DFT results

Ba4O3 (P-43m) / GGA-PBEsol / longitudinal sound speed in the polycrystalline material 3.245 km s⁻¹ / polycrystalline transverse sound velocity 1.498 km s⁻¹ / θ_D^el 160.6 K
Ni (Fm-3m) / MACE-MPA-0 (machine-learned potential) / longitudinal sound speed in the polycrystalline material 6.195 km s⁻¹ / polycrystalline transverse sound velocity 3.261 km s⁻¹ / θ_D^el 489.3 K; vs lab value: longitudinal speed of sound 5.6 km/s (approximate), transverse speed of sound 2.98 km/s (polycrystal, ultrasonic), Debye temperature 450 K (calorimetric, low-temperature limit)
CeS2 (Fm-3m) / GGA-PBEsol / longitudinal sound speed in the polycrystalline material 4.785 km s⁻¹ / polycrystalline transverse sound velocity 2.129 km s⁻¹ / θ_D^el 253.2 K
Fe2CoPt3 (Cmmm) / GGA-PBEsol / longitudinal sound speed in the polycrystalline material 4.957 km s⁻¹ / polycrystalline transverse sound velocity 2.674 km s⁻¹ / θ_D^el 375.2 K
Ga5Co6Ge (Cmmm) / GGA-PBEsol / longitudinal sound speed in the polycrystalline material 5.508 km s⁻¹ / polycrystalline transverse sound velocity 2.614 km s⁻¹ / θ_D^el 387.8 K
CoNiCu2 (R-3m) / GGA-PBEsol / longitudinal sound speed in the polycrystalline material 5.763 km s⁻¹ / polycrystalline transverse sound velocity 2.987 km s⁻¹ / θ_D^el 450.1 K
Sc5GeSe3S2 (Cm) / GGA-PBEsol / longitudinal sound speed in the polycrystalline material 5.744 km s⁻¹ / polycrystalline transverse sound velocity 3.428 km s⁻¹ / θ_D^el 413.7 K
Ba2GaSn6 (Fm-3m) / GGA-PBEsol / longitudinal sound speed in the polycrystalline material 2.730 km s⁻¹ / polycrystalline transverse sound velocity 1.172 km s⁻¹ / θ_D^el 127.8 K
Al2Co3Ti (Cmmm) / GGA-PBEsol / longitudinal sound speed in the polycrystalline material 6.796 km s⁻¹ / polycrystalline transverse sound velocity 3.647 km s⁻¹ / θ_D^el 533.4 K
Co4Ir3 (P-1) / GGA-PBEsol / longitudinal sound speed in the polycrystalline material 5.735 km s⁻¹ / polycrystalline transverse sound velocity 3.307 km s⁻¹ / θ_D^el 478.5 K
In3Al2GaP3Sb3 (Pmm2) / PET-MAD-S 1.6 (machine-learned potential) / longitudinal sound speed in the polycrystalline material 4.503 km s⁻¹ / polycrystalline transverse sound velocity 2.492 km s⁻¹ / θ_D^el 275.3 K
PtNi3Rh4Ge4 (P-43m) / HSE06 / longitudinal sound speed in the polycrystalline material 5.211 km s⁻¹ / polycrystalline transverse sound velocity 2.484 km s⁻¹ / θ_D^el 340.3 K
Sc4SbTeSeS (P2/m) / GGA-PBEsol / longitudinal sound speed in the polycrystalline material 5.289 km s⁻¹ / polycrystalline transverse sound velocity 3.033 km s⁻¹ / θ_D^el 362.4 K
NiFe5 (C2/m) / GGA-PBEsol (remark: not the ground state) / longitudinal sound speed in the polycrystalline material 7.187 km s⁻¹ / polycrystalline transverse sound velocity 4.176 km s⁻¹ / θ_D^el 640.2 K
In5GaP4Sb2 (Cm) / MACE-MPA-0 (machine-learned potential) / longitudinal sound speed in the polycrystalline material 4.204 km s⁻¹ / polycrystalline transverse sound velocity 2.194 km s⁻¹ / θ_D^el 239.3 K
ordered In0.75Al0.25Sb0.625P0.125As0.25 (Imm2) / PET-OMAD-S+D3(BJ) (machine-learned potential) / longitudinal sound speed in the polycrystalline material 3.879 km s⁻¹ / polycrystalline transverse sound velocity 2.000 km s⁻¹ / θ_D^el 216.4 K
GaAlIn4P4Sb2 (Cm) / PET-OMAD-S (machine-learned potential) / longitudinal sound speed in the polycrystalline material 4.477 km s⁻¹ / polycrystalline transverse sound velocity 2.428 km s⁻¹ / θ_D^el 271.4 K
Au2Ni (C2/m) / GGA-PBEsol / longitudinal sound speed in the polycrystalline material 3.759 km s⁻¹ / polycrystalline transverse sound velocity 1.550 km s⁻¹ / θ_D^el 212.7 K
Mn2FeAs (F-43m) / PET-OMat-S (machine-learned potential) / longitudinal sound speed in the polycrystalline material 5.768 km s⁻¹ / polycrystalline transverse sound velocity 2.934 km s⁻¹ / θ_D^el 431.6 K
GaAl2Ir3Sr3Ba3 (Cm) / r²SCAN / longitudinal sound speed in the polycrystalline material 2.534 km s⁻¹ / polycrystalline transverse sound velocity 1.169 km s⁻¹ / θ_D^el 119.8 K
Co2Pd2Ni5 (C2/m) / r²SCAN / longitudinal sound speed in the polycrystalline material 5.599 km s⁻¹ / polycrystalline transverse sound velocity 2.838 km s⁻¹ / θ_D^el 417.4 K
ordered Hf0.25Ti0.25Zr1.5Pd (I4mm) / GGA-PBEsol / longitudinal sound speed in the polycrystalline material 4.878 km s⁻¹ / polycrystalline transverse sound velocity 2.452 km s⁻¹ / θ_D^el 307.5 K
Al2FeMn (Cmcm) / GGA-PBEsol / longitudinal sound speed in the polycrystalline material 6.806 km s⁻¹ / polycrystalline transverse sound velocity 3.533 km s⁻¹ / θ_D^el 514.0 K
MnTe (F-43m) / MACE-MPA-0 (machine-learned potential) / longitudinal sound speed in the polycrystalline material 3.403 km s⁻¹ / polycrystalline transverse sound velocity 1.600 km s⁻¹ / θ_D^el 167.0 K; vs lab value: MnTe (P63/mmc): Debye temperature 166 K (calorimetric, from heat capacity at 80 to 100 K); MnTe (hexagonal, P63/mmc): longitudinal speed of sound 3.42 km/s (82 K, in 40 kOe magnetic field), transverse speed of sound 1.73 km/s (321 K, in 40 kOe magnetic field)